First-principles data

- α-quartz SiO2 (P3221): r2SCAN K0 38 GPa; vs lab value: bulk modulus = 38 GPa (α-quartz)